Computed values

crystal  space group  system  theory  remark  result
niobium silicide NbSi2  P6222  solute Mo atoms, chemical-potential range limited by precipitation of the pure elements or by vacancies forming spontaneously, without other compounds as competing phases  r2SCAN  this method missed its lab check; this route is in doubt  equilibrium activation energy Q for diffusion via Nb vacancies in the Nb-rich limit, measured from its lowest-energy site 8.95 eV; Q (V_Nb mechanism, equilibrium, Si-rich, from the most stable site) 7.35 eV
niobium nitride Nb4N3  I4/mmm  solute Ge atoms, chemical-potential range limited by precipitation of the pure elements or by vacancies forming spontaneously, without other compounds as competing phases  PBEsol on r²SCAN geometries  the same calculation in r2SCAN missed its lab check  equilibrium activation energy Q for diffusion via Nb vacancies in the Nb-rich limit, measured from its lowest-energy site 5.28 eV; Q (V_Nb mechanism, equilibrium, N-rich, from the most stable site) 3.25 eV
niobium nitride NbN  P-6m2  solute Cd atoms, chemical-potential range limited by precipitation of the pure elements or by vacancies forming spontaneously, without other compounds as competing phases  PBEsol on r²SCAN geometries  the same calculation in r2SCAN missed its lab check; a structure wasn't relaxed in its final electronic state  equilibrium activation energy Q for diffusion via Nb vacancies in the Nb-rich limit, measured from its lowest-energy site 6.19 eV; Q (V_Nb mechanism, equilibrium, N-rich, from the most stable site) 3.53 eV